DFT results

r²SCAN+rVV10 shifted to the HSE06 gap run on RbBeP in C2/m finished: onset of direct absorption at 1 per μm = 3.05 eV, calculated onset above band gap = 0.34 eV, onset of direct absorption at 10 per μm = 3.10 eV, direct absorption at 589 nm = 0.00 per μm, efficiency of an ideal solar cell 0.5 μm thick by direct absorption = 4.6 %
r²SCAN+rVV10 shifted to the HSE06 gap run on Na3CdIn3Cl8 in R-3m finished: onset of direct absorption at 1 per μm = 3.61 eV, calculated onset above band gap = 0.52 eV, onset of direct absorption at 10 per μm = 3.67 eV, direct absorption at 589 nm = 0.00 per μm, efficiency of an ideal solar cell 0.5 μm thick by direct absorption = 0.7 %
r²SCAN shifted to the HSE06 gap run on Nd2Ti3O8Cl2 in Pbcn (remark: 4f levels left out) finished: onset of direct absorption at 1 per μm = 4.69 eV, calculated onset above band gap = 0.02 eV, onset of direct absorption at 10 per μm = 5.28 eV, direct absorption at 589 nm = 0.00 per μm, efficiency of an ideal solar cell 0.5 μm thick by direct absorption = 0.0 %
r²SCAN+rVV10 shifted to the HSE06 gap run on ThGeI6 in P-31m finished: onset of direct absorption at 1 per μm = 2.95 eV, calculated onset above band gap = 0.08 eV, onset of direct absorption at 10 per μm = 3.05 eV, direct absorption at 589 nm = 0.00 per μm, efficiency of an ideal solar cell 0.5 μm thick by direct absorption = 5.2 %
r²SCAN+U shifted to the HSE06 gap run on Mg2FeSbO6 in R3 finished: onset of direct absorption at 1 per μm = 4.01 eV, calculated onset above band gap = 0.17 eV, onset of direct absorption at 10 per μm = 4.57 eV, direct absorption at 589 nm = 0.00 per μm, efficiency of an ideal solar cell 0.5 μm thick by direct absorption = 0.0 %
r²SCAN+U+rVV10 shifted to the HSE06 gap run on Pb3VBr8 in R-3m finished: onset of direct absorption at 1 per μm = 3.52 eV, calculated onset above band gap = 0.64 eV, onset of direct absorption at 10 per μm = 4.51 eV, direct absorption at 589 nm = 0.00 per μm, efficiency of an ideal solar cell 0.5 μm thick by direct absorption = 1.8 %
r²SCAN shifted to the HSE06 gap run on Cs2KHfOF5 in I4mm finished: onset of direct absorption at 1 per μm = 6.80 eV, calculated onset above band gap = 0.42 eV, onset of direct absorption at 10 per μm = 7.79 eV, direct absorption at 589 nm = 0.00 per μm, efficiency of an ideal solar cell 0.5 μm thick by direct absorption = 0.0 %
r²SCAN shifted to the HSE06 gap run on Sr2ZrSnO6 in P2_1/c finished: onset of direct absorption at 1 per μm = 6.36 eV, calculated onset above band gap = 0.43 eV, onset of direct absorption at 10 per μm = 6.68 eV, direct absorption at 589 nm = 0.00 per μm, efficiency of an ideal solar cell 0.5 μm thick by direct absorption = 0.0 %